DFT results

1. gas-phase ion-pair dissociation e⁻ + SeOBr2 → SeBr2⁺ + O⁻ + e⁻: PBE0-D3(BJ)//ωB97X-D3(BJ) (remark: not checked against measurements) 0 K thermochemical threshold energy 10.97 eV
2. α-cristobalite SiO2(101) with 4.9 single silanols per nm², Hf atom (in C6H18HfN3; bonded to 3 N, and to 2 O of the surface) of the adsorbed product of the step O-H* + HfCp(NMe2)3 → O-Hf(NMe2)3* + CpH, coverage 0.61 per nm²: r²SCAN+rVV10 (remark: the product may have lower forms) distance from Hf to its nearest bonded N neighbour 2.02 Å, maximum bond distance r_max(Hf–N) 2.12 Å, shortest adsorbate–surface Hf–O distance 1.98 Å, longest Hf–O bond length to the surface 2.54 Å, height h above the top non-H atom of the adsorbate-free slab 1.3 Å
3. amorphous form of InGaZnO4, O atom (bonded to 3 In and 1 Zn; 3.66 Å from the defect) at an O vacancy (charge 0; the missing O was bonded to 1 In and 3 Zn; nearest metals In at 1.5 Å, Zn at 2.0 Å, Zn at 2.1 Å, Zn at 2.2 Å and Ga at 3.9 Å): r²SCAN (remark: not checked against measurements; a learned potential made the glass; with the core hole its sign may differ) ΔEB(O 1s, initial state) with respect to the pristine-film O average 0.15 eV, initial-state O 1s core-level shift (CLS) from the same atom's binding energy in the pristine structure 0.03 eV
4. clean molybdenum (110) surface, full inhibitor layer of pentanenitrile (bound by BuCN → C5H8N* + ½ H2), 1.54 nm² cell, 2.6 molecules per nm²: RPBE//r²SCAN+rVV10 (remark: r2SCAN+rVV10 missed its lab check on layers' densities and losses) average reaction energy per molecule -0.89 eV, adsorption reaction energy of the weakest-bound molecule in the layer (negative = exothermic) -0.20 eV
5. tetragonal PbTiO3 with a 180° domain wall parallel to (110), with a and b clamped to SrTiO3: r²SCAN+rVV10 (remark: not checked against measurements) domain wall energy 163.5 mJ/m², Peierls barrier of the domain wall per unit area 60.6 mJ/m², electric field that suppresses the barrier to collective motion of the entire domain wall at 0 K 2.4 MV/cm, ΔP between the adjacent domains 180.6 μC/cm², normal expansion at the domain wall, δ⊥ 0 pm, largest Bloch-like polar displacement in the wall 0.100 Å
6. polar orthorhombic (Pca21) ZrO2 with Ge on 6.25% of the cation sites, (111) film at +1% biaxial strain, one quasi-random Zr30Ge2O64 cell, uniform polarization reversal with the polar and spacer layers swapping roles: LDA (remark: not checked against measurements) polarization reversal barrier 14.0 meV per formula unit, end-point energy difference of the switching path (final minus initial) at fixed dopant arrangement 0.0 meV per formula unit, half of the polarisation reversal 2P_s along the c-axis 45.1 μC/cm²
7. EtSH adsorbed on bare α-MoO3(010), coverage 0.77 per nm², intact: r²SCAN+rVV10 (remark: not checked against measurements; the gap nearly closes, so it's sensitive to the cell and method) electronic adsorption energy ΔE_ads, exothermic negative -0.27 eV
8. rutile SnO2 [P42/mnm], Sb on Sn's site, charge +1, no free-carrier scattering, 1e20 defects/cm³, averaged over directions: r²SCAN + T-matrix and Boltzmann transport (remark: this method missed its lab check on dopants that give free carriers; the defect's scattering is probably a little low) lattice thermal conductivity κL at 300 K including only the force-constant perturbation of the defect 45.2 W/m-K
9. amorphous HfO2 with 6.7 OH per nm², reaction O-H* + HfCp2Me2 → O-Hf(C5H5)2Me* + CH4 (HfCp2Me2 = bis(cyclopentadienyl)dimethylhafnium) at a full inhibitor layer of bis(dimethylamino)dimethylsilane (bound by SiMe2(NMe2)2 + H* → SiC4H12N* + C2H7N; 1.7 per nm²), less one molecule per cell,, 1.19 nm² cell, gas at 10 Pa: transition-state theory on HSE06-D3(BJ)//r²SCAN+rVV10 (remark: not checked against measurements; one patch of a glass that a learned potential made; with estimated vibrations) Arrhenius activation energy of the reaction from the adsorbed state at 250 °C 1.13 eV, log10(k/s⁻¹) from the adsorbed state at 250 °C -0.1, lg(k_rev/s⁻¹), T = 250 °C -12.5, Arrhenius desorption energy E_des of the gaseous product, T = 250 °C 0.17 eV, common logarithm of k_des in s⁻¹ for the volatile product at 250 °C 11.3, log10 of the reaction probability per impingement at T = 250 °C -5.1
10. CH3CH(CH3)NC(CH3)NC(CH2)CH3_ads on copper (111): r²SCAN+rVV10//rev-vdW-DF2 (remark: the same calculation in rev-vdW-DF2 missed its lab check) formation energy (gas-phase references: CH4, NH3, H2) 7.45 eV
11. wurtzite aluminum nitride [P6_3mc], As dopant on an Al site (AsAl), charge -2, As relaxed off the site, no free-carrier scattering, 1e20 defects/cm³, averaged over directions: r²SCAN + T-matrix and Boltzmann transport (remark: this method missed its lab check on dopants that give free carriers) lattice thermal conductivity κL at 300 K in the mass-only approximation for defect scattering 184 W/m-K
12. the gas-phase reaction NbH5 + H2O → NbH4(OH) + H2: PBE0-D3(BJ)//ωB97M-V (remark: not checked against measurements; the reactants first form a complex; the barrier from the reactants' complex may be much higher) Δ‡H (one step, 298 K, from separated reactants) -76.3 kJ mol⁻¹
13. amorphous RuO2 film on Ru(0001) bearing 3.8 OH/nm² (model of the native oxide on Ru), reaction O-H* + Ru(tmm)(CO)3 → O-Ru(CO)3(tmm·H)* (Ru(tmm)(CO)3 = tricarbonyl(trimethylenemethane)ruthenium) at a full inhibitor layer of bis(dimethylamino)dimethylsilane (bound by SiMe2(NMe2)2 + H* → SiC4H12N* + C2H7N; 1.9 per nm²), less one molecule per cell,, 1.57 nm² cell, gas at 10 Pa: transition-state theory on rev-vdW-DF2//r²SCAN+rVV10 (remark: not checked against measurements; from a constrained structure, not a true saddle; its electronic state is in doubt; one patch of a glass that a learned potential made; other bonds change too; the product can fall back, so it assumes a further step that takes 1 s; the true top may be higher; with estimated vibrations) lg(r_net / s⁻¹) per site, competing pathways excluded, T = 150 °C -5.6, lg(r_net / s⁻¹) per site, competing pathways excluded, T = 250 °C -7.2, lg(r_net / s⁻¹) per site, competing pathways excluded, T = 350 °C -8.3
14. regular Si-Si bond with added NH near the interface of Si4O5N2 on Si(001), 1.0 Å into the Si from interface 1: HISS (remark: one site in one model; a lower structure may be missing; not checked against measurements) binding energy (positive if bound) relative to a free NH radical, charge 0 before and after 5.38 eV, binding energy (positive if bound) relative to a free NH radical (Fermi level at the VBM of Si) 5.38 eV, binding energy (positive if bound) relative to a free NH radical (Fermi level at mid-gap of Si) 5.38 eV, binding energy (positive if bound) relative to a free NH radical (Fermi level at the CBM of Si) 5.38 eV
15. the gas-phase silylation RuCl2(CO)3 + Si2H6 → Ru(SiH3)Cl(CO)3 + SiH3Cl: ωB97M-V//ωB97X-D3(BJ) (remark: not checked against measurements) activation enthalpy ΔH‡ at 298 K for the singlet pathway from isolated reactants -36.4 kJ mol⁻¹
16. periodic stack of TiO2 and ZrO2 (101) layers sharing one rutile lattice, 2 and 1 cation planes in turn, stress-free, space group P21/c: r²SCAN+rVV10 (remark: not checked against measurements; the rutile cell can't hold a distortion that may lower it) Zr-site ECoN 6, maximum displacement of zirconium atoms from their ideal sites 0.00 Å, maximum displacement of oxygen atoms from their ideal sites 0.16 Å
17. fluorinated β-Ga2O3(010), with 11.6 F per nm², reaction Ga* + 3 F* + 3 Al(CH3)3(g) → Ga vacancy + Ga(CH3)3(g) + 3 AlF(CH3)2(g) at a top Ga atom (originally bonded to 3 F and 2 O), 1.37 nm² cell: ωB97M-V//r²SCAN+rVV10 (remark: r2SCAN+rVV10 missed its lab check on which materials etch; the surface is metastable, as it has a lower form) overall reaction energy per atom removed 1.37 eV
18. first transition state in the aqueous cleavage of the Ta-O bond of TaO(OH)2-OTaO(OH)2 (a cluster model of Ta2O5) by HO2⁻ (keeping its O-O bond), 3 further explicit waters, etchant at 1 mol/L, a path on which the metal first binds the new group; at this point: Ta-O forms: ωB97M-V/SMD//B3LYP-D4 Wiberg bond index of the Ta–O bond to the leaving group 0.52, q_IAO(central Ta) 1.94 e, IAO charge on the leaving O -0.81 e, Wiberg bond order of the Ta–O bond being formed 0.05
19. Pt(CH2CHCH2)(CH2CHCH) adspecies on the Si-terminated (011) surface of PtSi (cell axes b < a < c): RPBE//rev-vdW-DF2 (remark: the same calculation in rev-vdW-DF2 missed its lab check) E_form (ref. Pt(s), CH4(g), H2(g)) 5.76 eV
20. gas-phase dissociative electron attachment e⁻ + HfCpF → HfCp⁻ + F: B2GP-PLYP-D3(BJ)//ωB97X-D3(BJ) (remark: not checked against measurements; spin-contaminated) 0 K thermochemical threshold energy 6.66 eV
21. bare W(110) against β-Si3N4(0001) with OH and NH densities of 6.0 and 6.0 nm⁻², initial uptake of tetrakis(dimethylamido)hafnium after the inhibitor acetic acid (100 Pa; a full layer wherever it stays), precursor at 10 Pa: transition-state theory on optB88-vdW//r²SCAN+rVV10 (no better than guessing on published processes) (remark: r2SCAN+rVV10 missed its lab check on sticking probabilities; first steps on ideal surfaces, not a film's selectivity; the slab has a lower form; this approach missed its lab check on selectivity; uptake on W(110) is rough) decimal log of the ratio of uptake rates on W(110) and on OH-terminated Si3N4 at 150 °C -34.4, decimal log of the ratio of uptake rates on W(110) and on OH-terminated Si3N4 at 250 °C -29.9, decimal log of the ratio of uptake rates on W(110) and on OH-terminated Si3N4 at 350 °C -26.8
22. cubic aluminium phosphide, F dopant on a P site (FP), neutral, F relaxed off the site, like an interstitial beside a vacancy, 1e20 defects/cm³: r²SCAN + T-matrix and Boltzmann transport (remark: this method missed its lab check) mean defect-induced phonon scattering rate at 1 THz 0.30 ns⁻¹, mean defect-induced phonon scattering rate at 1.5 THz 1.9 ns⁻¹, mean defect-induced phonon scattering rate at 2 THz 9.7 ns⁻¹, mean defect-induced phonon scattering rate at 3 THz 120 ns⁻¹, mean defect-induced phonon scattering rate at 4 THz 96 ns⁻¹, mean defect-induced phonon scattering rate at 6 THz 130 ns⁻¹
23. sapphire (aluminium oxide), F interstitial defect (F_i), in the growth that favours it most, with chemical potentials relative to the elements of -2.96 eV for F: r²SCAN with HSE06 band edges (remark: a lower state may be missing; an unsure finite-size correction; not checked against measurements) ΔEf(q = +3) with the Fermi energy at the VBM 1.39 eV
24. single Na atom on unsupported 1H-phase WSe2 monolayer with a pore left by removing one W and its full shell of six Se: r²SCAN+rVV10 (remark: not checked against measurements; the empty opening is metastable; leaving the opening costs more) activation energy for penetration of the sheet from the site where it lands 0.28 eV